Simulation summary

[r²SCAN+rVV10] δ-ZnCl2 (100) slab, ligand transfer Cl* + Sn(acac)2 → acac* + SnCl(acac), which hands acac to a top Zn atom (originally bonded to 4 Cl), 1.82 nm² surface cell: zero-point correction to the adsorption energy before reaction = 0 eV
[ωB97M-V without VV10//ωB97X-D3(BJ)] gaseous MnCp(CO)(N2), name: carbonyl(cyclopentadienyl)(dinitrogen)manganese (remark: a ground state's spin is unsure): dipole moment = 1.92 D
[r²SCAN+rVV10] hydroxylated monoclinic HfO2(-111) slab carrying 2.3 bridging and 2.3 terminal OH groups per square nanometer, band of the O-H stretch of hydrogen-bonded OH bonded to two Hf (one mode per cell) at the reacting site before the step O-H* + Ru(EtCp)(dmpd) → O-Ru(EtCp)* + Hdmpd (dmpd = 2,4-dimethylpentadienyl), cell area 1.3 nm² (remark: such values missed their lab check in r2SCAN+rVV10): harmonic wavenumber = 3112 cm-1, harmonic wavenumber with D in place of H = 2271 cm-1
[harmonic transition-state theory on r²SCAN+rVV10//rev-vdW-DF2] dissociation of adsorbed HI into adsorbed H and I on Ir(111) with 13.6 preadsorbed F atoms per nm², surface cell area 1.03 nm² (remark: the same calculation in rev-vdW-DF2 missed its lab check on clean surfaces' barriers; any barrier to entering the layer is left out): log10 of the reaction probability per collision from the gas (300 °C, if the layer doesn't block it) = 0.0
[r²SCAN+rVV10] AlInSSe2 monolayer (α-In2Se3 type, Se-Al-S-In-Se bottom to top), uniform switching at fixed lattice from fourfold-below, sixfold-above, s = path length summed over all atoms, polar form having its fourfold metal below (remark: not checked against measurements): height of the middle anion above the metals' mean at s = 4.51 Å = -0.48 Å
[PBEsol ΔSCF on r²SCAN geometries] zinc-blende InP (F-43m), N on P's site next to a vacancy of P, charge +1, atom: N with 4 In at 2.18 to 2.28 Å, part of the defect (remark: such values missed their lab check; one k-point can split like atoms by about 0.3 eV): core-level N 1s binding-energy shift (relative to N on P's site at charge 0) = 0.33 eV
[HSE06 on r²SCAN geometries] amorphous Ga-Zn oxide (Ga:Zn = 1:5), Zn atom (bonded to 4 O; 3.40 Å from the defect) at interstitial H (charge -1; as a hydroxyl; nearest metals Zn at 2.5 Å, Zn at 2.5 Å, Zn at 3.3 Å, Zn at 3.4 Å and Zn at 3.6 Å) (remark: such values missed their lab check; a learned potential made the glass; it may ionize in a larger cell; metals trap two of the electrons, and in HSE06 such forms are almost never as stable as charge +1): quadrupole coupling C_Q of ⁶⁷Zn = 27.1 MHz
[r²SCAN with half a core hole] amorphous In-Ga-Zn-O (In:Ga:Zn = 10:1:1), O atom (neighbours In at 2.11 Å (which has 5 O), In at 2.20 Å (5 O), In at 2.21 Å (5 O), In at 2.30 Å (4 O); 2.7 Å from the defect) at an O vacancy (charge 0; the missing O was bonded to 4 In; nearest metals In at 1.5 Å, In at 1.9 Å, In at 2.4 Å, In at 2.6 Å and In at 3.7 Å), broadened by 1 eV, energy scale aligned to the experimental peak of ZnO (remark: not checked against measurements; a learned potential made the glass; includes a lasting rearrangement of the glass): peak cross-section of the O K-edge absorption (1st of 4 peaks) = 1.06 Mb, peak cross-section of the O K-edge absorption (2nd of 4 peaks) = 0.91 Mb, peak cross-section of the O K-edge absorption (3rd of 4 peaks) = 0.74 Mb, peak cross-section of the O K-edge absorption (4th of 4 peaks) = 0.40 Mb